formula  symmetry  system  method  remark  result
Hf7V  P-6m2, #187  +2% biaxial (0001) strain at constant perpendicular cell length  DFT (PBEsol)  doubtful  elastic strain energy 13.06 meV/atom; average in-plane normal stress (+ tensile, − compressive) 4.814 GPa
MoSeTe  P-6m2, #187  biaxially strained by -3% in the (0001) plane  rVV10  -  elastic strain energy 23.15 meV/atom; average in-plane normal stress (+ tensile, − compressive) -5.478 GPa
GdGa  Cmcm  +1% biaxial strain in the (001) plane, other dimensions held  PET-OMat-S (machine-learned potential)  -  elastic strain energy 2.058 meV/atom; average in-plane normal stress (+ tensile, − compressive) 1.314 GPa
ordered In0.5Ga0.5N  P-4m2, #115  under +1.8% shear between [110] and [001]  DFT (PBEsol)  -  elastic strain energy 1.408 meV/atom; τ 1.897 GPa